formula, space group, case, theory, calculated band gap [eV], observed
CdZn5S4Se2, P3m1, -, HSE06, 2.52, -
HfSnGe2O8, Cmmm, -, HSE06, 3.70, -
GeGaAsS, P3m1, -, HSE06+D3(BJ), 1.52, -
tungsten zirconium silicide (WZrSi2), Imm2, -, r2SCAN, 0.00, -
Ag-Pd compound AgPd, P4/mmm, superlattice period 3 + 3, r2SCAN, 0.00, -
Rb2LiYBr6 elpasolite, Fm-3m, -, HSE06, 5.37, -
Cd8SeTe7, P-42m, in the unit cell of Hg8SeTe7, HSE06, 1.54, -
actinium oxide (Ac2O3), P-3m1, under an applied pressure of 4 GPa, PBEsol, 3.69, -
hafnium sulfide (HfS2), P6_3mc, -, optB88-vdW, 1.16, "HfS2 (phase not stated): band gap = 1.96 eV (single crystal, 298 K, indirect, E perpendicular to c, optical transmission)"
SrZrF6, Cmme, on the lattice of BaZrF6, DD-RSH-CAM, 12.55, -
calcium bismuth oxide (Ca5Bi2O2), P4/mmm, -, LDA, 0.58, -
ruthenium zinc aluminum germanide (Ru4Zn2AlGe), P4/mmm, -, r2SCAN+D3(BJ)-ATM, 0.00, -
rubidium gold sulfide (RbAuS), Cmcm, -, HSE06, 2.96, -
zinc cadmium indium sulfide (ZnCd4In2S8), I-4m2, -, HSE06, 2.20, -
hafnium molybdenum nitride (HfMo2N), Cmmm, -, HSE03, 0.00, -
MgCd2S2Se, Imm2, -, r2SCAN, 1.92, -